First-principles data

Compound, System, Method, Remark, Average Bader charge per adsorbate at a coverage of 8.3 nm⁻² [e]
an adlayer of SiF on Si/Ti-terminated Ti5Si3(0001), 1.44 nm² cell, rev-vdW-DF2, the program warned about an electronic state, -0.31